Simulation summary

| crystal | space group | functional | remark | E_mix (ref. Pd4Ni2Ge3 and Pd4Ni2Sn3, both Amm2) [meV/atom] |
|---|---|---|---|---|
| Pd4Ni2SnGe2 | Pm, no. 6 | TPSS | doubtful: it includes the strain energy of another functional's geometry | -9.117 |